| formula | space group | functional | net spin moment [μ_B/atom] |
|---|---|---|---|
| Y2O | I41/amd, tetragonal | DFT (r2SCAN) | 0.00 |
| HgRh2Te | P-6m2, hexagonal | r2SCAN+rVV10 | 0.00 |
| nevskite (BiSe) | - | DFT (r2SCAN) | 0.00 |
| Tc2O7 | Pbca | DFT (r2SCAN) | 0.00 |
| SrPo6Te2 | P21 | DFT (r2SCAN) | 0.00 |
| MgLi2GeS4 | P-42m, tetragonal | DFT (r2SCAN) | 0.00 |
| GaNb4ScSi2 | C2/m, monoclinic | DFT (r2SCAN) | 0.00 |
| RhSrSi2 | Cmcm, orthorhombic | DFT (r2SCAN) | 0.00 |